HSE06 run on tetragonal CaLaCo4Ge4 (#123), zirconium incorporated on the lanthanum sublattice (ZrLa), 1 in 4 finished: energy of substitution = 0.73 eV
PBEsol run on monoclinic In2AlF6 (#12) finished: heat of formation = -2.67 eV/atom
v2-sregTM run on tetragonal CuMn4GaSe8 (#119) finished: density of electronic states g(E) within roughly 0.4 eV on either side of the Fermi level = 0.407 states/eV per atom, spin polarisation of the electronic states near the Fermi level = 79.82 %, largest single-site spin moment (m_max) = 3.857 μ_B
HSE06 run on orthorhombic K2MnSe2 (#72) (remark: not the ground state) finished: calculated widest band gap in the vicinity of the Fermi level = 2.639 eV, calculated ε(lowest unoccupied) − ε(highest occupied) = 2.639 eV, largest single-site spin moment (m_max) = 4.468 μ_B